DFT results

compound & space group & theory & remark & result \\
\hline
Sc5IrAg4 & P4/mmm & r²SCAN & - & resistivity–mean free path product along the worst axis 13.6 ×10⁻¹⁶ Ω m² \\
Co3TeO8 & P63mc & r2SCAN+U & - & bulk modulus B0 151 GPa \\
CeCu6O8I & Fm-3m & r²SCAN & - & magnetisation μ0M 0.058 T; DOS spin polarization at EF 97 % \\
LiSrC3O3N3 & C2/c & r²SCAN & - & shortest C–O distance 1.28 Å; shortest C–N distance 1.34 Å; shortest Li–O distance 1.92 Å; shortest Sr–O distance 2.62 Å \\
La2CoO5 & P1 & r2SCAN+U & - & shortest Co–O distance 1.75 Å; shortest La–O distance 2.37 Å \\
Zr6CuAl2 & P-62m & r²SCAN & - & Zr 4d partial density of states at the Fermi level per eV per Zr atom 1.13; Cu 3d partial density of states at the Fermi level per eV per Cu atom 0.14; Al 3p partial density of states at the Fermi level per eV per Al atom 0.45 \\
BaSnBi2 & Cmcm & r2SCAN+rVV10 & - & computed band gap 0.00 eV \\
Sr2PI & R-3m & r2SCAN+rVV10 & - & electron eff. mass (ab plane) 0.43 m0; conduction-band effective mass along c 0.46 m0 \\
Cs2TlUCl6 & Pmmn & r2SCAN+U & - & magnetisation μ0M 0.088 T \\
Hf2Ti3As2 & C2/m & r²SCAN & - & As quadrupolar coupling magnitude 40.6 MHz; As NQR frequency ν_NQR (highest line) 21.9 MHz \\
La6As5S & C2/m & r2SCAN+rVV10 & - & 46 component of the elastic stiffness tensor in Voigt notation 20.0 GPa \\
Sc2AgZn6 & P6/mmm & r²SCAN & - & interband contribution to ε2 at 3 eV 17; interband contribution to ε2 at 5 eV 7.0 \\
LaPdAl11 & C2/m & r²SCAN & - & plasma energy 5.83 eV; rms band velocity at the Fermi level 7.36 ×10⁵ m/s; figure of merit ρ0λ 11.5 ×10⁻¹⁶ Ω m²; lowest Drude plasma frequency 4.76 eV; ωp,max 6.80 eV; resistivity–mean free path product along the best axis 8.85 ×10⁻¹⁶ Ω m² \\
La7Rh4Ir & Cm & r²SCAN & metallic, and in good metals electrons carry most of the heat & B/G 3.43; speed of longitudinal sound waves 3.24 km s⁻¹; transverse wave speed cT 1.48 km s⁻¹; mean sound velocity vm 1.67 km s⁻¹; θ_Debye 164 K; amorphous limit of the lattice thermal conductivity 0.38 W/(m·K) \\
Ca3TeO6 (calcium orthotellurate) & R3 & r²SCAN & - & valence-band separation Ev1 − Ev2 0.05 eV \\
AgTeS2O8 & C2/m & r2SCAN+rVV10 & - & largest sphere-integrated spin magnetic moment 0.25 μ_B \\